First-principles data

Calculations on potassium cerium mercury bromide (KCeHg2Br8) [P-1] with r2SCAN+rVV10 yield a sizes of spin moments (with spin-orbit coupling, Ce) of 1.00 μB and a net spin moment (with spin-orbit coupling) of 0.99 μB per formula unit.
With DFT (r2SCAN), we obtain for tantalum nickel arsenide (TaNi9As2) [P4/mmm] a volume of 11.5 Å³/atom.
With DFT (r2SCAN), we obtain for LaZnGa4 intermetallic [Cmcm] a width of hyperbolic range of 0.00 eV and a mean interband ε2 from 800 to 2500 nm of 65.
With DFT (r2SCAN), we obtain for ZrPt2Cu2 intermetallic [C2/m] a permittivity at 633 nm (ε1) of 4.4 and a permittivity at 633 nm (ε2) of 22.
Calculations on sodium cerium fluoride (Na3CeF8) [Pm-3m] with DFT (r2SCAN) yield a field gradient Vzz (Na) of 0.10 ×10²¹ V/m², a field gradient's asymmetry (Na) of 0.00, a quadrupole coupling size (Na) of 0.256 MHz, a highest NQR line (Na) of 0.128 MHz, a field gradient Vzz (Ce) of 0.00 ×10²¹ V/m² and a field gradient Vzz (F) of 0.15 ×10²¹ V/m².
Calculations on Y3Mg3PdAu2 intermetallic [P-62m] with DFT (r2SCAN) yield a field gradient Vzz (Y) of 2.62 ×10²¹ V/m², a field gradient's asymmetry (Y) of 0.83, a field gradient Vzz (Mg) of 0.44 ×10²¹ V/m², a field gradient's asymmetry (Mg) of 0.79, a quadrupole coupling size (Mg) of 2.12 MHz and a highest NQR line (Mg) of 0.580 MHz.
Calculations on YAgAuAl intermetallic [F-43m] with DFT (r2SCAN) yield a nearest neighbours (Ag–Al) of 2.94 Å, a nearest neighbours (Y–Ag) of 2.94 Å and a nearest neighbours (Y–Au) of 2.94 Å.
Calculations on RuRh2Al8 intermetallic [Immm] with DFT (r2SCAN) yield an elastic constant (C44) of 117 GPa, an elastic constant (C55) of 99.8 GPa and an elastic constant (C66) of 70.6 GPa.
Calculations on silver americium sulfide (Ag3AmS3) [R-3] with DFT (r2SCAN) yield a states at Fermi level with spin-orbit coupling of 0.59 per eV per atom.
With r2SCAN+U+rVV10, we obtain for Cu2GeF8 [C2/m] an electrons per atom (filled shells, F 2p) of 5.6 and a band centre from the valence band top (filled shells, F 2p) of -2.74 eV.
Calculations on Rb5LiO2Te [P4/mmm] with r2SCAN+rVV10 yield a nearest neighbours (Li–O) of 1.77 Å, a nearest neighbours (Rb–O) of 2.81 Å and a nearest neighbours (Rb–Te) of 3.71 Å.
With DFT (r2SCAN), we obtain for palladium indium telluride (Pd7InTe2) [I4/mmm] a states at the Fermi level per eV per atom of its element (Pd 4d) of 0.39, a states at the Fermi level per eV per atom of its element (In 5s) of 0.033, a states at the Fermi level per eV per atom of its element (In 5p) of 0.10, a states at the Fermi level per eV per atom of its element (Te 5s) of 0.028 and a states at the Fermi level per eV per atom of its element (Te 5p) of 0.69.
With DFT (r2SCAN), we obtain for MnPt2Cu [P4/mmm] a shear modulus of 71.0 GPa, a Young's modulus of 190 GPa, a Poisson ratio of 0.34, a density of 15 g/cm³, a hydrostatic bulk modulus of 194 GPa and a universal anisotropy index of 1.3.
With DFT (r2SCAN), we obtain for SrMgPt2Al intermetallic [I-4m2] an electrons per atom (filled shells, Pt 5d) of 9.3, a band centre from the Fermi level (filled shells, Pt 5d) of -3.42 eV, an electrons per atom (filled shells, Al 3p) of 2.4 and a band centre from the Fermi level (filled shells, Al 3p) of -3.41 eV.
With r2SCAN+rVV10, we obtain for C6H5Cl3Se [P-1] an elastic constant (C45) of -0.5 GPa, an elastic constant (C46) of 0.1 GPa and an elastic constant (C56) of 0.3 GPa.
With r2SCAN+rVV10, we obtain for Zr2PS2 [R-3m] a plasma frequency of 3.59 eV, a rms Fermi velocity of 5.62 ×10⁵ m/s, a resistivity times mean free path of 22.2 ×10⁻¹⁶ Ω m², a lowest plasma frequency of 1.18 eV, a highest plasma frequency of 4.31 eV and a resistivity times mean free path along best axis of 15.4 ×10⁻¹⁶ Ω m².